Simulation summary

PBEsol run on Y₂PtZn₃ in Pmm2, V_Zn⁰ (next to 3 Zn), 24-atom cell, from the pure elements finished: defect formation energy = 1.51 eV
r2SCAN run on Ca4InSb in P4/mmm, neutral In vacancy, 24-atom cell, from the pure elements finished: defect formation energy = 2.97 eV
PET-OMAD-S (machine-learned potential) run on CaRuIrSi₂ in I4̄m2, V_Ir⁰, 25-atom cell, from the pure elements finished: defect formation energy = 3.02 eV
PBEsol+D3 run on MgSn₃Zn₂O₆ in Cm, Cuᵢ⁰, 24-atom cell, from the pure elements (remark: doubtful: it includes the strain energy of another functional's geometry) finished: defect formation energy = 2.60 eV
MACE-MPA-0 (machine-learned potential) run on Nb₆FeSn₂ in P31m, Sn_Nb⁰ (14-fold site), 27-atom cell, from the pure elements finished: defect formation energy = 0.29 eV
HSE06 run on Sc₂Pt₂In in P4/mbm, In_Sc⁰, 30-atom cell, from the pure elements (remark: doubtful: it includes the strain energy of another functional's geometry) finished: defect formation energy = 1.63 eV
r2SCAN run on Cd₅Zn₂S₆Se in R3m, Cd_Zn⁰ (next to 4 S), 42-atom cell, from the pure elements finished: defect formation energy = 0.05 eV
SCAN run on SrBiVO₅ in P1̄, v_V⁰, 32-atom cell, from the pure elements (remark: doubtful: it includes the strain energy of another functional's geometry) finished: defect formation energy = 12.32 eV
HSE06 run on Pd₃AgCu₂ in P4/mmm, Hᵢ⁰, 24-atom cell, from the pure elements (remark: doubtful: it includes the strain energy of another functional's geometry) finished: defect formation energy = -0.24 eV
LAK run on W2MoCo3 in Pmm2, neutral Mo-on-W antisite (next to 9 Co, 1 Mo and 2 W), 36-atom cell, from the pure elements (remark: doubtful: it includes the strain energy of another functional's geometry) finished: defect formation energy = 0.01 eV
LAK run on RbFeO6I in P312, neutral Ar interstitial, 27-atom cell, from the pure elements (remark: doubtful: it includes the strain energy of another functional's geometry) finished: defect formation energy = 1.12 eV
HSE06 run on MgBeZn₂Te₄ in P3m1, V_Zn⁰ (site 2 of 2), 32-atom cell, from the pure elements (remark: doubtful: it includes the strain energy of another functional's geometry) finished: defect formation energy = 3.17 eV